## Cu2NiZn3 [#123], (110) slab, 7.6 Å thick film
vdW-DF3-opt1 results
remark: doubtful: it includes the strain energy of another functional's geometry
surface energy σ: 1.65 J m-2

## Si3Sn [#156], As_Sn center (site 2 of 2), 1 out of 8
DFT-PBEsol results
substitutional energy: 0.02 eV

## Hf2Ni12P7 [P-6]
r²SCAN+SOC results
N(E) within ~0.4 eV of EF: 0.446 states/eV per atom

## Cu2GeO4 [#15], Zn_Ge center, 1 out of 4
LDA+U results
total magnetic moment per cell: 0.001 μB
maximum local spin moment: 0.514 μB

## CuPdSn4 [#69], neutral Pd_Cu center, 24-site supercell
optB88-vdW results
N(E) within ~0.4 eV of EF: 0.424 states/eV per atom

## AgCu6 [#148], Pt_Ag center, 1 out of 4
rMS-RPBEl results
remark: doubtful: it includes the strain energy of another functional's geometry
substitutional energy: -0.87 eV

## LuFe2Si2 [I4/mmm], (100) surface, 3.9 Å film
DFT-PBEsol results
average nearest-neighbour interatomic distance: 2.378 Å
film thickness (nucleus to nucleus): 2.656 Å
min. internuclear distance: 2.310 Å

## La2MgZn [#225], (110) slab, 10.7 Å thick film
hybrid DFT (HSE06) results
N(E) within ~0.2 eV of EF: 0.780 states/eV per atom

## Fe4CoSi, (101) film, about 11 Å thick (on the ordered crystal's own axes), with Os for the outermost Fe
hybrid DFT (HSE06) results
N(E) within ~0.2 eV of EF: 0.322 states/eV per atom
spin polarization near the Fermi level: -15.90 %
maximum local spin moment: 3.204 μB

## Al2O3 [#8]
DFT (r2SCAN) results
a-axis lattice constant: 5.510 Å
lattice constant b: 9.676 Å
cell parameter along the c axis: 4.928 Å

## Nb8Pt [#139], (110) slab, 13.7 Å thick film
DFT-PBEsol results
work function Φ: 4.61 eV

## Ge2HfTiV2 [#63]
DFT (r2SCAN) results
formation energy from the elements: -0.65 eV per atom

## Cd2HgO3 [R-3m], (10-10) surface, 4.9 Å film
DFT (LDA) results
N(E) within ~0.2 eV of EF: 0.325 states/eV per atom

## Cu4MoPt5 [#123]
vdW-DF2 results
N(E) within ~0.2 eV of EF: 0.714 states/eV per atom

## Sc3RhGa3Si2 [P31m]
DFT-PBEsol results
N(E) within ~0.4 eV of EF: 0.339 states/eV per atom

## AlGa2InP4 [#38], neutral Al_In center (site 1 of 2), 32-site supercell
hybrid DFT (HSE06) results
calculated largest spacing between adjacent energy levels near the Fermi level: 2.213 eV
calculated gap between the highest occupied and lowest unoccupied levels: 2.213 eV